DFT results

Crystal	Symmetry	Method	Absorption of a small sphere in water (400 to 700 nm) [μm²/μm³]	Absorption of a small sphere in water (700 to 1350 nm) [μm²/μm³]
V$_2$PtN	No. 194	r2SCAN	12	3.7
BaCa$_2$MgZn$_4$	No. 166	r2SCAN	30	4.8
Y$_2$HfPt$_9$	No. 123	r2SCAN	7.3	3.5
CuNiS$_2$	No. 122	r2SCAN	50	4.6
Sc$_8$CO$_3$N$_3$	No. 166	r2SCAN	23	18
Mg3Cu2Ga3	Cmcm	r2SCAN	12	2.9
Ta$_2$Pd$_9$Cu	No. 123	r2SCAN	8.8	2.3
La$_2$Ir$_3$CuSi$_4$	No. 115	r2SCAN	23	5.3
Zr10Al3Sb3	P-62m	r2SCAN	17	4.7
CaGaAl	No. 12	r2SCAN	10	4.2
RhPd$_2$Pt$_2$	No. 166	r2SCAN	11	2.2
Sr4ScIn5	P4/mmm	r2SCAN	25	7.0
Ba$_3$Ni$_4$Ge$_4$	No. 71	r2SCAN	27	6.3
TaNi2Te2S	P21/m	r²SCAN+rVV10	11	4.5
Pd$_2$ZnAl$_8$	No. 12	r2SCAN	7.5	3.0
Ba$_2$In	No. 139	r2SCAN	36	9.4
La$_2$Pd$_2$Ga	No. 127	r2SCAN	19	6.3
La$_6$In$_5$Sb	No. 71	r2SCAN	19	5.4
PdRhTe3	Cmc21	r2SCAN	15	6.1
Rh$_4$Ge$_3$As	No. 6	r2SCAN	11	3.6
Zr$_2$AlSi$_2$	No. 15	r2SCAN	12	5.3
MgZrNi$_4$	No. 216	r2SCAN	16	3.9
Zr2Ni2Bi	P4/mbm	r2SCAN	12	4.2
LaPtIn$_4$	No. 63	r2SCAN	15	4.3